regular Al-O bond near the a-Al2O3/a-InGa3Zn2O8 interface, 0.1 Å into the amorphous InGa3Zn2O8 from interface 1, total charge 0, reaction: among the atoms of Al-O + H2, a step that breaks In-O and H-H and forms In-H, Zn-O and O-H by r2SCAN meta-GGA (remark: one path at one site in one model; a more direct path may be much lower; not checked against measurements) => transition-state energy relative to the isolated neutral site and gas-phase H2 2.21 eV
a regular Si-O bond near the interface of SiO2 on Si0.5Ge0.5(001) strained to Si, 0.6 Å into the Si0.5Ge0.5 from interface 1, total charge 0, reaction: Si-O + H2 → Si-H + H-O by RPBE (remark: one path at one site in one model; not checked against measurements) => transition-state energy relative to the isolated neutral site and gas-phase H2 2.77 eV, energy of the reaction-path end point relative to the neutral site and H2 at infinite separation 2.16 eV
O-vacancy defect near the interface of an amorphous HfO2 film on amorphous InGaZnO4, 0.5 Å into the amorphous InGaZnO4 from interface 2, total charge 0, reaction: the O vacancy + H2 → 2 H on its cations by RPBE (remark: one path at one site in one model; the H2 is bound to the site; not checked against measurements) => transition-state energy relative to the isolated neutral site and gas-phase H2 1.76 eV, energy of the reaction-path end point relative to the neutral site and H2 at infinite separation 1.36 eV
V_O near the a-SiO2/a-InGaZnO4 interface, model 2, 2.1 Å into the amorphous InGaZnO4 from interface 2, total charge 0, reaction: the O vacancy + H2 → 2 H on its cations by HSE06 hybrid DFT (remark: one path at one site in one model; the H2 is bound to the site; not checked against measurements) => transition-state energy relative to the isolated neutral site and gas-phase H2 1.31 eV, energy of the reaction-path end point relative to the neutral site and H2 at infinite separation 0.06 eV
O-vacancy defect near the interface of an amorphous HfO2 film on amorphous In3GaZn2O8, 2.9 Å into the amorphous In3GaZn2O8 from interface 1, total charge 0, reaction: the O vacancy + H2 → 2 H on its cations by RPBE (remark: one path at one site in one model; not checked against measurements) => transition-state energy relative to the isolated neutral site and gas-phase H2 2.62 eV, energy of the reaction-path end point relative to the neutral site and H2 at infinite separation 1.62 eV
O-vacancy defect near the interface of an amorphous HfO2 film on amorphous InGa3Zn2O8, 1.0 Å into the amorphous HfO2 from interface 1, total charge 0, reaction: the O vacancy + H2 → 2 H on its cations by RPBE (remark: one path at one site in one model; the H2 is bound to the site; not checked against measurements) => transition-state energy relative to the isolated neutral site and gas-phase H2 0.55 eV, energy of the reaction-path end point relative to the neutral site and H2 at infinite separation -0.78 eV
regular Al-O bond near the a-Al2O3/a-InGaZnO4 interface, 0.1 Å into the amorphous InGaZnO4 from interface 1, total charge 0, reaction: Al-O + H2 → Al-H + H-O by HSE06 hybrid DFT (remark: one path at one site in one model; the bonds that change differ from those named; a doubtful saddle; no saddle lies above both ends; not checked against measurements) => transition-state energy relative to the isolated neutral site and gas-phase H2 2.19 eV
O vacancy near the interface of orthorhombic Hf0.5Zr0.5O2(100) on amorphous SiO2, 0.3 Å into the orthorhombic Hf0.5Zr0.5O2 from interface 1, total charge 0, reaction: the O vacancy + H2 → 2 H on its cations by HISS (remark: one path at one site in one model; the bonds that change differ from those named; not checked against measurements) => transition-state energy relative to the isolated neutral site and gas-phase H2 1.45 eV, energy of the reaction-path end point relative to the neutral site and H2 at infinite separation -0.39 eV